1. Mg2Zn8Se2Te3S5 (space group Pm): rMGGAC calculated E_g 2.3 eV
2. Ca6Pd2Ge (space group P-62m), (10-10) surface, 20.1 Å film: DFT (PBEsol) calculated E_g 0.0 eV
3. SnY₅Se₄(100) surface (space group I4/m), 18.3 Å film: DFT-LDA calculated E_g 0.0 eV
4. Ta2Ti3Nb4 (space group Fmmm): HSE06 hybrid DFT calculated E_g 0.0 eV